Simulation summary

BiTa3S6 (P63/mcm) by DFT-r2SCAN → bulk modulus B_0 81 GPa
PaSn2Ge (P4/mmm) by DFT-r2SCAN → bulk modulus B_0 93 GPa
ZnNiAl4O8 (F-43m) by r2SCAN+U → bulk modulus B_0 212 GPa
Li2NiCuH6 (Fm-3m) by DFT-r2SCAN → bulk modulus B_0 84 GPa
PtSnO4 (I41md) by DFT-r2SCAN → bulk modulus B_0 228 GPa
Mn3FeGe4 (R3) by DFT-r2SCAN → bulk modulus B_0 91 GPa
AgCuWTe4 (I222) by DFT-r2SCAN → bulk modulus B_0 17 GPa
tristrontium magnesium disilicate (C2/c) by DFT-r2SCAN → bulk modulus B_0 110 GPa
CsCl-type nickel beryllide by DFT-r2SCAN → bulk modulus B_0 199 GPa
Gd3Ni2TaO9 (P21/c) by r2SCAN+U → bulk modulus B_0 173 GPa
TiBeSi (Pnma) by DFT-r2SCAN → bulk modulus B_0 145 GPa
V4CP3 (P-3m1) by DFT-r2SCAN → bulk modulus B_0 170 GPa
ordered Hf0.5Zr0.5C (R-3m) by DFT-r2SCAN → bulk modulus B_0 238 GPa
CaZnO2 (R-3m) by DFT-r2SCAN → bulk modulus B_0 147 GPa
half-Heusler TiNiSi by DFT-r2SCAN → bulk modulus B_0 171 GPa
Pb4Bi3 (R-3) by r2SCAN+rVV10 → bulk modulus B_0 39 GPa
CaLaTiWO6 (Pc) by r2SCAN+U → bulk modulus B_0 186 GPa
SrLaMn2Sn2 (P4mm) by DFT-r2SCAN → bulk modulus B_0 50 GPa
ZrTiPt2 (P-1) by DFT-PBEsol → bulk modulus B_0 189 GPa
TlBiP2Se6 (P21) by DFT-r2SCAN → bulk modulus B_0 17 GPa
AlSCl (P213) by DFT-r2SCAN → bulk modulus B_0 7 GPa
LuAg4 (I4/m) by DFT-r2SCAN → bulk modulus B_0 98 GPa
Hf4C3F2 (P-3m1) by r2SCAN+D4 → bulk modulus B_0 91 GPa
LiAl4O5(OH)3 (Cm) by DFT-r2SCAN → bulk modulus B_0 137 GPa